An O atom (neighbours Ga at 1.92 Å (which has 6 O), In at 2.10 Å (6 O), In at 2.12 Å (6 O)) in amorphous form of InGaZnO4 (pristine structure from quench run 6, 1 eV line broadening, absolute energy scale set by the measured peak of ZnO) was studied in r²SCAN with a full core hole (remark: not checked against measurements; a learned potential made the glass), where its O K-edge σ_abs at peak 1 of 3 equals 0.90 Mb, its cross section at the 2nd of 3 maxima in the O K-edge NEXAFS equals 0.66 Mb and its maximum cross-section of the 3rd of 3 peaks in the O K-edge absorption spectrum equals 0.89 Mb.